First-principles data

crystal & space group & theory & second-order elastic constant C$_{33}$ [GPa] & second-order elastic constant C$_{44}$ [GPa] & ν$_{VRH}$ \\
\hline
tetragonal Hf$_{2}$RhAu$_{3}$ intermetallic & P4mm & DFT-PBEsol & 322.7 & 74.39 & 0.402 \\